PET-MAD-S 1.6 (machine-learned potential) gives ZnCdSn6Te8 (space group I4/mmm) (remark: doubtful: the cell and its end members may not have kept one structure) an E_mix (ref. CdSn3Te4 and ZnSn3Te4, both P4/mmm) of -0.141 meV per atom.